Simulation summary

| crystal | space group | functional | lowest optical-branch frequency at the BZ center (negative for an imaginary mode) [cm-1] |
|---|---|---|---|
| InGaAl2O6 | R3, rhombohedral | SevenNet-l3i5 (machine-learned potential) | 159.8 |